Simulation summary

Calculations on the recoil ejection of GeH from the surface of Si0.5Ge0.5(100), with OH on each dimer's Si and H on its Ge, on alternate sides of the row (kick along the outward normal to the group GeH as a whole, which has 1 Ge-Ge and 2 Ge-Si bonds to the surface and whose Ge lies 2.12 Å below the highest atom, 1.22 nm² cell at 0 K, one trajectory after a recoil of 8.166 eV) with r²SCAN molecular dynamics yield a restoring force on GeH at 11.8 fs of 3.19 eV/Å, a restoring force on GeH at 23.8 fs of 4.19 eV/Å, a restoring force on GeH at 38.8 fs of 3.64 eV/Å, a restoring force on GeH at 57.32 fs of 1.96 eV/Å, a restoring force on GeH at 82.86 fs of 0.69 eV/Å and a restoring force on GeH at 112.17 fs of 0.89 eV/Å. With r²SCAN molecular dynamics, we obtain for the recoil ejection of GeH from the surface of (111)-oriented Ge slab with each top Ge atom singly terminated by H (single trajectory, recoil energy 7.214 eV, whole GeH group kicked along the outward surface normal, 3 Ge–Ge bonds to the surface, group's Ge atom 1.55 Å below the topmost atom, 1.25 nm² cell, 0 K) a restoring force on GeH at 13.56 fs of 3.19 eV/Å, a restoring force on GeH at 26.65 fs of 4.18 eV/Å, a restoring force on GeH at 42.05 fs of 3.31 eV/Å, a restoring force on GeH at 63.59 fs of 1.57 eV/Å, a restoring force on GeH at 92.33 fs of 1.00 eV/Å and a restoring force on GeH at 129.98 fs of 0.07 eV/Å.